{"formula": "Hg3Be5S7Se", "sg": "P3m1", "xc": "PBEsol", "hole effective mass (harmonic mean over directions) [m0]": 0.477}
{"formula": "In2O6BrCl", "sg": "R3m", "xc": "r²SCAN", "hole effective mass (harmonic mean over directions) [m0]": 2.145, "Voigt–Reuss–Hill shear modulus [GPa]": 7.50, "polycrystalline Young's modulus (Hill) [GPa]": 19.96, "C11 [GPa]": 42.35, "C12 [GPa]": 19.81}
{"formula": "karrooite (magnesium dititanate)", "sg": "Cmcm", "case": "under biaxial strain of +0.8% in the (010) plane", "xc": "GFN1-xTB (tight binding)", "hole effective mass (harmonic mean over directions) [m0]": 0.779, "E_strain [meV atom⁻¹]": 0.892, "average of the two in-plane principal stresses (tension taken as positive) [GPa]": 1.779}
{"formula": "Al2Ba2O5", "sg": "P4/mmm", "case": "external pressure of 20 GPa", "xc": "r²SCAN", "remark": "doubtful", "hole effective mass (harmonic mean over directions) [m0]": 0.983}
{"formula": "WMoCa6O12", "sg": "R-3", "xc": "r²SCAN", "remark": "doubtful", "hole effective mass (harmonic mean over directions) [m0]": 9.083}
{"formula": "Ge2H6O2S", "sg": "Cmcm", "xc": "MS0", "hole effective mass (harmonic mean over directions) [m0]": 1.635}
{"formula": "CaLaAuSSe2", "sg": "Cmcm", "xc": "PBEsol", "hole effective mass (harmonic mean over directions) [m0]": 0.795}
{"formula": "Ga2Al2B3P7", "sg": "R3m", "xc": "PBEsol", "hole effective mass (harmonic mean over directions) [m0]": 0.337}